wurtzite-stannite CdCu2SiS4; r2SCAN meta-GGA (remark: signs depend on the cell's orientation); ionic Pockels coefficient r33 -0.89 pm/V; ionic Pockels coefficient r51 0.69 pm/V; ionic Pockels coefficient r23 0.67 pm/V; ionic Pockels coefficient r42 0.54 pm/V; ionic Pockels coefficient r13 0.30 pm/V
orthorhombic La2O4 (space group No. 38); r2SCAN meta-GGA (remark: signs depend on the cell's orientation); ionic Pockels coefficient r13 2.41 pm/V; ionic Pockels coefficient r42 -0.74 pm/V; ionic Pockels coefficient r33 1.64 pm/V; ionic Pockels coefficient r51 0.57 pm/V; ionic Pockels coefficient r23 0.92 pm/V
tetragonal Cd5OS4 (space group No. 119); r2SCAN meta-GGA (remark: signs depend on the cell's orientation); ionic Pockels coefficient r13 1.01 pm/V; ionic Pockels coefficient r51 0.71 pm/V
orthorhombic SnZnSrSe4 (space group No. 40); r2SCAN and r2SCAN+rVV10 (remark: signs depend on the cell's orientation); ionic Pockels coefficient r51 -2.16 pm/V; ionic Pockels coefficient r42 0.71 pm/V; ionic Pockels coefficient r23 0.20 pm/V; ionic Pockels coefficient r13 0.32 pm/V; ionic Pockels coefficient r33 -0.16 pm/V
orthorhombic KP (space group No. 19); r2SCAN and r2SCAN+rVV10 (remark: signs depend on the cell's orientation); ionic Pockels coefficient r41 0.37 pm/V; ionic Pockels coefficient r63 0.30 pm/V; ionic Pockels coefficient r52 0.06 pm/V
BaPdTeO6 (space group P312); r2SCAN meta-GGA (remark: signs depend on the cell's orientation); ionic Pockels coefficient r22 0.66 pm/V; ionic Pockels coefficient r41 -0.41 pm/V
trigonal KNaTeO3·3H2O (space group No. 159); r2SCAN meta-GGA (remark: signs depend on the cell's orientation); ionic Pockels coefficient r13 0.97 pm/V; ionic Pockels coefficient r33 0.47 pm/V; ionic Pockels coefficient r51 0.78 pm/V; ionic Pockels coefficient r11 -0.02 pm/V
tetragonal GaCd2AgSe4 (space group No. 121); r2SCAN and r2SCAN+rVV10 (remark: signs depend on the cell's orientation); ionic Pockels coefficient r41 1.12 pm/V; ionic Pockels coefficient r63 0.71 pm/V
hexagonal SnRbIO6 (space group No. 182); r2SCAN meta-GGA (remark: signs depend on the cell's orientation); ionic Pockels coefficient r41 0.07 pm/V
orthorhombic NbAg3Se2S2 (space group No. 35); r2SCAN and r2SCAN+rVV10 (remark: signs depend on the cell's orientation); ionic Pockels coefficient r33 -0.16 pm/V; ionic Pockels coefficient r51 0.07 pm/V; ionic Pockels coefficient r23 -0.02 pm/V; ionic Pockels coefficient r13 0.35 pm/V; ionic Pockels coefficient r42 -0.20 pm/V
orthorhombic Na2HPO3·5H2O (space group No. 31); r2SCAN and r2SCAN+rVV10 (remark: signs depend on the cell's orientation); ionic Pockels coefficient r23 0.40 pm/V; ionic Pockels coefficient r13 -0.21 pm/V; ionic Pockels coefficient r51 -0.18 pm/V; ionic Pockels coefficient r42 0.22 pm/V; ionic Pockels coefficient r33 0.01 pm/V